Computed values

Nb2(PO4)3 (C2/c) by DFT (r2SCAN) -> states at the Fermi level 0.16 per eV per atom
monoclinic La<sub>3</sub>SbAsN (P2<sub>1</sub>/m, No. 11) by r²SCAN+rVV10 -> nearest neighbours (La–N) 2.23 Å, nearest neighbours (La–As) 2.95 Å, nearest neighbours (La–Sb) 3.23 Å
tetragonal La<sub>5</sub>IrIn (P4/mmm, No. 123) by DFT (r2SCAN) -> electrons per atom (filled shells, La 5d) 2.2, band centre from the Fermi level (filled shells, La 5d) -1.50 eV, electrons per atom (filled shells, La 4f) 0.2, band centre from the Fermi level (filled shells, La 4f) -1.32 eV, electrons per atom (filled shells, Ir 5d) 7.9, band centre from the Fermi level (filled shells, Ir 5d) -2.79 eV
monoclinic Cs<sub>3</sub>WCl<sub>2</sub>F<sub>6</sub> (C2/m, No. 12) by r²SCAN+U -> other spins edge below the valence band top 0.63 eV, other spins edge above the conduction band bottom 0.44 eV